Calculated properties

Q: What does r2SCAN+rVV10 give for a Hf atom (bonded to 4 Br, and to 3 O of the surface) of intact adsorbed HfBr4 on non-crystalline Al2O3 carrying 7.2 OH per nm² of surface (surface coverage 0.90 nm⁻²) (remark: one small patch, and a learned potential made the glass; the surface is metastable, as it has a lower form; a bond of the surface opens)?
A: The smallest bond length d(Hf–Br) is 2.54 Å, the max. Hf-Br bond distance is 2.72 Å, the distance from Hf to the nearest surface O atom is 2.19 Å, the d_max(Hf–O_surf) is 2.38 Å and the vertical offset Δz from the highest non-H atom of the pre-adsorption surface is 0.3 Å.

Q: What does B2GP-PLYP-D3(BJ)//ωB97X-D3(BJ) give for the gas-phase dissociative ionization e⁻ + Ir(allyl)(CO)3 → Ir(CO)3 + allyl⁺ + 2 e⁻ (remark: not checked against measurements)?
A: The reaction threshold energy from thermochemistry at 0 K is 11.03 eV.

Q: What does r²SCAN give for an O atom (bonded to 3 In and 1 Ga; to 3 In without the defect; 2.67 Å from the defect) at interstitial H (charge -1; as H on metal; nearest metals In at 1.9 Å, In at 1.9 Å, In at 2.9 Å, Zn at 3.3 Å and Ga at 3.4 Å) in amorphous In-Ga-Zn oxide (In:Ga:Zn = 2:1:1) (remark: not checked against measurements; a learned potential made the glass; usually not the lowest form at this charge; without the cell's charged background, about 0.2 eV higher per unit of positive charge; with the core hole its sign may differ)?
A: The O 1s binding energy shift without final-state effects, relative to the O average in the defect-free film is -0.64 eV and the initial-state O 1s core-level binding energy shift relative to the same atom in the defect-free structure is -0.44 eV.

Task: estimate the PBEsol on r2SCAN geometries result for a Si-for-Al substitution in intermetallic TiAl3 (I4/mmm) (most stable of the symmetry-inequivalent sites, chemical-potential limits from the pure elements or the onset of spontaneous vacancies, other compounds neglected) (remark: not checked against measurements).
Answer: solution energy of Si under Ti-rich conditions, relative to bulk Si -0.93 eV and solution energy of Si under Al-rich conditions, relative to bulk Si -0.39 eV

Q: What does r²SCAN give for F on O's site in amorphous InGaZnO4 of low density (5.24 g/cm³) (at an O site originally bonded to Ga at 1.82 Å, In at 2.15 Å, In at 2.19 Å, Fermi level at the conduction band minimum, against ½F2 and ½O2) (remark: a learned potential made the glass; not checked against measurements; one site in one model)?
A: The E^f (q = +1) is -1.07 eV.

Q: What does ωB97M-V/SMD//B3LYP-D4 give for the fourth intermediate in the aqueous cleavage of the Si-N bond of Si(NH2)F2-NH2 (a cluster model of silicon nitride) by acid hydrolysis with H3O⁺ (3 further explicit waters, etchant at 1 mol/L, associative path; at this point: adduct)?
A: The Wiberg bond order between the central Si and the leaving N is 0.51, the central Si atomic charge (IAO) is 1.97 e, the q_IAO(leaving N) is -0.78 e and the Wiberg bond index of the newly formed Si–O bond is 0.79.

Task: estimate the HSE result for interstitial H in HfZrO4 (Cmmm) (with the pure elements as reservoirs) (remark: a lower state may be missing; not checked against measurements).
Answer: defect formation enthalpy with the Fermi energy at midgap -0.17 eV, lowest-formation-energy charge state at midgap 1 e, formation energy at the VBM for charge state +1 -2.83 eV and formation energy at the VBM for charge state -1 5.48 eV

Task: estimate the HSE06+rVV10 on r2SCAN+rVV10 geometries result for lone aluminum atom on a free-standing one-layer 1H-WS2 membrane with a top-side S vacancy dimer (remark: the same calculation in r2SCAN+rVV10 missed its lab check).
Answer: adsorption energy at the most stable site, relative to the isolated atom (positive = bound) 2.83 eV, ETS (through-sheet penetration, free atom = 0) 0.49 eV, most favorable site energy, adatom on the perfect sheet as reference -1.67 eV and ETS for penetration vs. adatom on the pristine sheet 1.65 eV